Calculated properties

[r²SCAN+rVV10 with HSE06 band edges] Pmn21 Te2SO7(010) on P63mc CdSe(10-10): ΔEv (Te2SO7 relative to CdSe) = -3.07 eV, ΔEc (Te2SO7 relative to CdSe) = 0.301 eV
[r²SCAN+rVV10 with HSE06 band edges] F-43m ZnS(110) on C2/c LuNbO4(010): ΔEv (ZnS relative to LuNbO4) = 2.51 eV, ΔEc (ZnS relative to LuNbO4) = 0.706 eV